We ran r2SCAN+rVV10 on Sr2AlSiP in P21/m and found that its average Bader volume of Sr is 21.1 Å^3, its average Bader volume of Al is 12.6 Å^3, its average Bader volume of Si is 48.5 Å^3 and its average Bader volume of P is 37.7 Å^3.
When Hf$_3$Co$_2$Ir in P4/mmm, No. 123 is calculated with r2SCAN meta-GGA, the average Bader volume of Hf is 13.6 Å^3, the average Bader volume of Co is 17.7 Å^3 and the average Bader volume of Ir is 22.7 Å^3.